DFT results

Formula & Symmetry & Method & Result \\
\hline
Ca4HfPtO8 & P2/m & r2SCAN & ρ 6.097 g/cc; mean distance to the closest neighbouring atom 2.142 Å; cell parameter a 5.728 Å; b-axis length 3.247 Å; unit-cell parameter c 9.692 Å; conventional-cell β 90.65 deg \\
ScCoRhSn & Pmmm & r2SCAN & ρ 8.493 g/cc; mean distance to the closest neighbouring atom 2.718 Å; Co–neighbour distance averaged over the 8 closest atoms 2.747 Å; Rh–neighbour distance averaged over the 8 closest atoms 2.747 Å \\